Computed values

According to DFT (r2SCAN), manganese dissolved at low concentration in cubic Cu<sub>3</sub>AsS<sub>4</sub> in No. 215 (remark: it replaces As) has a heat of solution at saturation of -0.05 eV, a change of volume of -2.5 Å³ per solute atom and a solute moment of 3.7 μB.
At the DFT (r2SCAN) level, a dilute Au solute in ε-Ag3Sn in Pmmn (remark: it replaces Sn) shows a heat of solution at saturation of 0.09 eV and a change of volume of -6.5 Å³ per solute atom.
At the DFT (r2SCAN) level, a dilute Ga solute in Ti3Ge in I-4 (remark: it replaces Ge) shows a heat of solution at saturation of 0.28 eV and a change of volume of 1.4 Å³ per solute atom.
At the DFT (r2SCAN) level, a dilute Ga solute in CoPt3 in Pm-3m (remark: it replaces Co) shows a heat of solution at saturation of 0.29 eV and a change of volume of 1.8 Å³ per solute atom.
According to DFT (r2SCAN), iron dissolved at low concentration in orthorhombic ScPtZn in No. 63 (remark: it replaces Zn) has a heat of solution at saturation of 0.65 eV, a change of volume of -0.2 Å³ per solute atom and a solute moment of 3.1 μB.
At the DFT (r2SCAN) level, manganese dissolved at low concentration in β-brass (CuZn) in No. 221 (remark: it replaces Zn) shows a heat of solution at saturation of 0.23 eV, a change of volume of 1.8 Å³ per solute atom and a solute moment of 3.9 μB.
According to DFT (r2SCAN), a dilute Si solute in L12 NiPt3 in Pm-3m (remark: it replaces Pt) has a heat of solution at saturation of 0.91 eV and a change of volume of -3.3 Å³ per solute atom.
According to DFT (r2SCAN), arsenic dissolved at low concentration in orthorhombic La<sub>2</sub>Ni<sub>2</sub>In in No. 55 (remark: it replaces Ni) has a heat of solution at saturation of 0.95 eV and a change of volume of 9.5 Å³ per solute atom.
According to DFT (r2SCAN), the dilute point defect O<sub>B</sub> in hexagonal Ru<sub>2</sub>B<sub>3</sub> in No. 194 has a heat of solution at saturation of 5.41 eV and a change of volume of 3.8 Å³ per solute atom.
At the DFT (r2SCAN) level, phosphorus dissolved at low concentration in trigonal MnCoGe in No. 156 (remark: it replaces Ge) shows a heat of solution at saturation of 0.30 eV and a change of volume of -4.7 Å³ per solute atom.
According to DFT (r2SCAN), a dilute Si solute in ThCr2Si2-type BaRu2As2 in I4/mmm (remark: it replaces As) has a heat of solution at saturation of 0.30 eV and a change of volume of -0.5 Å³ per solute atom.
According to DFT (r2SCAN), tantalum dissolved at low concentration in NaCl-type YAs (remark: it replaces Y) has a heat of solution at saturation of 1.24 eV and a change of volume of -20.3 Å³ per solute atom.
According to DFT (r2SCAN), a dilute Al solute in TaAs in I41md (remark: it replaces As) has a heat of solution at saturation of 1.93 eV and a change of volume of 2.1 Å³ per solute atom.
According to DFT (r2SCAN), zirconium dissolved at low concentration in hexagonal Mo<sub>2</sub>Ga<sub>2</sub>C in No. 194 (remark: it replaces Mo) has a heat of solution at saturation of 0.84 eV and a change of volume of 3.3 Å³ per solute atom.
According to DFT (r2SCAN), the dilute point defect Sr<sub>W</sub> in α-WC has a heat of solution at saturation of 8.73 eV and a change of volume of 10.4 Å³ per solute atom.
At the DFT (r2SCAN) level, a dilute Si solute in CoB in Pnma (remark: it replaces B) shows a heat of solution at saturation of 1.77 eV and a change of volume of 7.3 Å³ per solute atom.
According to DFT (r2SCAN), antimony dissolved at low concentration in MnP-type PtSi (remark: it replaces Si) has a heat of solution at saturation of 1.61 eV and a change of volume of 10.2 Å³ per solute atom.
At the r²SCAN+rVV10 level, aluminum dissolved at low concentration in tetragonal In<sub>2</sub>SbAs in No. 115 (remark: it replaces In) shows a heat of solution at saturation of 0.30 eV and a change of volume of -12.4 Å³ per solute atom.
At the DFT (r2SCAN) level, niobium dissolved at low concentration in orthorhombic V<sub>3</sub>CP in No. 63 (remark: it replaces V) shows a heat of solution at saturation of 0.58 eV and a change of volume of 5.4 Å³ per solute atom.
At the DFT (r2SCAN) level, antimony dissolved at low concentration in monoclinic CoNi<sub>3</sub>Si<sub>4</sub> in No. 11 (remark: it replaces Si) shows a heat of solution at saturation of 1.22 eV and a change of volume of 9.5 Å³ per solute atom.
According to DFT (r2SCAN), aluminum dissolved at low concentration in anti-ThCr2Si2-type La<sub>2</sub>BiO<sub>2</sub> (remark: it replaces La) has a heat of solution at saturation of 1.01 eV and a change of volume of -14.9 Å³ per solute atom.
At the DFT (r2SCAN) level, silicon dissolved at low concentration in cubic Ti<sub>4</sub>CN<sub>3</sub> in No. 221 (remark: it replaces Ti) shows a heat of solution at saturation of 2.35 eV and a change of volume of -2.6 Å³ per solute atom.
According to DFT (r2SCAN), gold dissolved at low concentration in hexagonal Pd<sub>2</sub>Si (remark: it replaces Pd) has a heat of solution at saturation of -0.04 eV and a change of volume of 2.8 Å³ per solute atom.
At the DFT (r2SCAN) level, the dilute point defect B<sub>Si</sub> in orthorhombic TiCoSi in No. 62 shows a heat of solution at saturation of 0.99 eV and a change of volume of -7.8 Å³ per solute atom.